Computed values

- chlorinated α-Al2O3(0001), with 5.1 terminal Cl and 5.1 bridging OH per nm², reaction O-H* + ZrCl4 → O-ZrCl3* + HCl (first ligand exchange), 1.37 nm² cell: RPBE//r²SCAN+rVV10 (remark: r2SCAN+rVV10 missed its lab check on barriers) activation barrier (from the adsorbed state) 2.96 eV, transition-state energy (relative to the separated reactants) 3.88 eV, reverse barrier (from an intermediate) 0.49 eV
- bare InP(110) surface, etch step *PH2 + *PH → *P + PH3(g) (PH3 forming from PH2 and a neighbouring PH; once the site has reacted with 3 HF), 1.47 nm² cell: r²SCAN+rVV10 (remark: not checked against measurements; a higher saddle may lie on the way; the initial surface may have a lower form; the reference surface relaxed to a lower form; the saddle covers only a later part of the step) activation barrier 1.33 eV
- (10-10) surface of β-Si₃N₄ terminated by NH₂ (4.5 nm⁻²) and NH (4.5 nm⁻²), etch step (*N)SiF3 + HF(g) → *NH + SiF4(g) (HF breaking the last Si-N back bond; once the site has reacted with 2 HF; the site also has a dative bond to *NH2), 1.32 nm² cell: r²SCAN+rVV10 (remark: this method missed its lab check on barriers) activation barrier (from the adsorbed state) 1.10 eV, transition-state energy (relative to the separated reactants) 0.27 eV, reverse barrier (from the adsorbed products) 1.73 eV
- hydroxylated (0001) surface of hexagonal La₂O₃ with 10.0 OH groups per nm², reaction O-H* + O-La(OH)2* → (O)2La(OH)* + H2O (condensation; following O-H* + LaCp3 → O-La(C5H5)2* + CpH and then O-La(C5H5)2* + H2O → O-La(C5H5)(OH)* + CpH and then O-La(C5H5)(OH)* + H2O → O-La(OH)2* + CpH; the grafted La is bonded to one O and two OH of the surface), 1.20 nm² cell: r²SCAN+rVV10 (remark: not checked against measurements) activation barrier 0.59 eV, reverse barrier (from the adsorbed products) 0.02 eV, overall barrier (largest rise from any state to a later one, desorption included) 1.60 eV
- clean (10-10) face of ZnO in the wurtzite structure, etch step NF3(g) → F (on 1 Zn) + F (on 2 Zn) + NF (on 1 O), with the surface's Zn-O formed, and Zn-O parted (NF3 breaking its N-F bond), 1.34 nm² cell: r²SCAN+rVV10 (remark: not checked against measurements; a lower path may exist) activation barrier (from the adsorbed state) 0.34 eV, transition-state energy (relative to the separated reactants) -0.08 eV, reverse barrier 2.89 eV, overall barrier (largest rise from any state to a later one) 0.34 eV
- a-SiO₂ surface, OH coverage 4.1 nm⁻², etch step (*O)Si(OH)3 + H2O(g) → *OH + Si(OH)4(g) (H2O breaking the last Si-O back bond, with a neighbouring group of the surface as the proton's relay; once the site has reacted with 1 H2O), at a site where one Si atom starts bonded to O at 1.61, O at 1.62, O at 1.63, O at 1.64 Å, 1.45 nm² cell: rev-vdW-DF2//r²SCAN+rVV10 (remark: r2SCAN+rVV10 missed its lab check on barriers; a higher saddle may lie on the way; one patch of a glass that a learned potential made; one site of one small amorphous model; the surface is metastable, as it has a lower form) activation barrier (from the adsorbed state) 1.31 eV, overall barrier (largest rise from any state to a later one, desorption included) 1.45 eV
- hydroxylated monoclinic HfO2(001), with 7.6 bridging OH per nm², reaction O-H* + O-SiH(NMe2)2* → (O)2SiH(NMe2)* + HNMe2 (later ligand exchange; following O-H* + SiH(NMe2)3 → O-SiH(NMe2)2* + HNMe2; the grafted Si is bonded to one O of the surface), 1.06 nm² cell: HSE06-D3(BJ)//r²SCAN+rVV10 (remark: r2SCAN+rVV10 missed its lab check on barriers; a higher saddle may lie on the way; a lower path may exist) activation barrier 0.74 eV
- diamond(111) fully capped with H (one H per top C, 1.0 ML), etch step (*C)3CH + HCl(g) → (*C)3CCl + H2(g) (HCl replacing H), 0.88 nm² cell: HSE06-D3(BJ)//r²SCAN+rVV10 with a CCSD(T) cluster correction (remark: r2SCAN+rVV10 missed its lab check on barriers; the saddle may be that of another motion) activation barrier (from the adsorbed state) 3.51 eV, transition-state energy (relative to the separated reactants) 3.37 eV, reverse barrier (from the adsorbed products) 2.78 eV, overall barrier (largest rise from any state to a later one, desorption included) 3.51 eV
- (2×1) phase of Cl-covered Ge(001), reaction PH3(g) + Cl* → PH2* + HCl(g) (exchange with a surface group; the two bonds swap partners) at a surface Ge atom, 2.56 nm² cell: rev-vdW-DF2//r²SCAN+rVV10 (remark: not checked against measurements) activation barrier (from the adsorbed state) 0.48 eV, transition-state energy (relative to the separated reactants) 0.36 eV, reverse barrier (from the adsorbed products) 0.28 eV, overall barrier (largest rise from any state to a later one, desorption included) 0.48 eV
- bare TiN(100) surface, reaction CoCp(CO)2 → Co(C5H5)(CO)* + CO* (dissociative adsorption), 1.16 nm² cell: RPBE//r²SCAN+rVV10 (remark: r2SCAN+rVV10 missed its lab check on barriers; its electronic state is in doubt) activation barrier (from the adsorbed state) 0.34 eV, transition-state energy (relative to the separated reactants) 0.76 eV, reverse barrier 0.06 eV, overall barrier (largest rise from any state to a later one) 0.76 eV
- clean GaAs(111)B-2×2, reaction HCl(g) → Cl* + H* (dissociative adsorption) at two atoms of one trimer (bare As and bare As), 1.66 nm² cell: ωB97M-V//r²SCAN+rVV10 (remark: r2SCAN+rVV10 missed its lab check on barriers; a lower path may exist) activation barrier (from the adsorbed state) 1.59 eV, transition-state energy (relative to the separated reactants) 1.31 eV, reverse barrier 0.10 eV
- (100) surface of HfF₄, ligand transfer F* + SiI4 → I* + SiFI3, which hands I to a top Hf atom (originally bonded to 6 F), 1.52 nm² cell: ωB97M-V//r²SCAN+rVV10 (remark: r2SCAN+rVV10 missed its lab check on barriers) activation barrier (from the adsorbed state) 0.89 eV, transition-state energy (relative to the separated reactants) 0.16 eV, reverse barrier (from the adsorbed products) 0.94 eV
- clean (110)-oriented GaSb surface, reaction AsH2C(CH3)3(g) → AsHC(CH3)3* + H* (dissociative adsorption; AsHC(CH3)3 goes to the Ga atom and H to the Sb atom) at two bonded surface atoms (bare Ga and bare Sb), 1.58 nm² cell: r²SCAN+rVV10 (remark: this method missed its lab check on barriers) activation barrier (from the adsorbed state) 1.26 eV, transition-state energy (relative to the separated reactants) 0.28 eV, reverse barrier 0.93 eV
- unmodified (001) face of monoclinic-phase WO₃, ligand transfer O* + CCl4 → O-CCl3* + Cl*, which hands Cl to a top W atom (originally bonded to 5 O), 1.08 nm² cell: rev-vdW-DF2//r²SCAN+rVV10 (remark: not checked against measurements; the saddle may be that of another motion) activation barrier (from the adsorbed state) 1.18 eV, transition-state energy (relative to the separated reactants) 0.77 eV, reverse barrier 1.37 eV, overall barrier (largest rise from any state to a later one) 1.18 eV
- otherwise clean InN(10-10), reaction H* + H* → H2(g) (recombinative desorption) at two top atoms that face each other across a trough (In-H and N-H), 1.61 nm² cell: rev-vdW-DF2//r²SCAN+rVV10 (remark: r2SCAN+rVV10 missed its lab check on barriers) activation barrier 1.42 eV, reverse barrier (from the adsorbed products) 0.07 eV, overall barrier (largest rise from any state to a later one, desorption included) 1.44 eV
- otherwise hydrogen-terminated Ge(111) surface, reaction Br* + H* → HBr(g) (recombinative desorption) at two neighbouring top atoms (Ge-Br and Sn-H), 1.25 nm² cell: HSE06-D3(BJ)//r²SCAN+rVV10 (remark: r2SCAN+rVV10 missed its lab check on barriers; no saddle was found) activation barrier 2.25 eV